First-principles data

With r²SCAN+rVV10, we obtain for the (112̄2) surface of Sc-Zr-Ti compound ScZrTi (P6̄m2, #187) a surface energy σ of 1.81 J/m^2.
Calculations on B2 Na1 O2 Sc2 (R3̄m, #166) with r²SCAN yield a ρ of 3.60 g cm⁻³, an energy relative to the most stable decomposition products of 89 meV per atom, a cohesive energy per atom of 5.96 eV/atom and an electronic density of states at the Fermi level N(EF) of 0.17 per eV per atom.